Simulation summary

formula & space group & case & theory & result \\
\hline
hexagonal Ba₄MgAg₂ & P6₃/mmc & substitutional Cu on the Ag site, 1 in every 12 substituted & HSE06 & average DOS within approximately ±0.4 eV of the Fermi level 0.830 states/eV per atom \\
Mg2HgZnTe4 & P3m1 & (11-20) surface, 11.2 Å film & PBEsol & surface energy 0.25 J m⁻² \\